First-principles data

A N substitutional on As in GaAs (charge-neutral) was studied in DFT-PBEsol, where its distance between N and its 4 nearest Ga neighbours equals 2.08 angstrom and its N–Ga bond-stretching force constant (4 nearest Ga neighbours) equals 3.9 eV/Å².

A N substitutional on P in GaP (charge-neutral) was studied in DFT-HSE06, where its distance between N and its 4 nearest Ga neighbours equals 2.07 angstrom and its N–Ga bond-stretching force constant (4 nearest Ga neighbours) equals 4.1 eV/Å².

A N substitutional on O in monoclinic Ga2O3 (neutral paramagnetic center (1 unpaired electron) on the threefold O site shared by two Ga-centered tetrahedra) was studied in DFT-HSE06, where its distance between N and its 2 nearest Ga neighbours equals 1.88 angstrom, its N–Ga bond-stretching force constant (2 nearest Ga neighbours) equals 13.4 eV/Å², its N–Ga distance (3rd nearest Ga atom) equals 1.96 angstrom and its k_stretch(N–Ga) for the 3rd nearest Ga equals 8.4 eV/Å².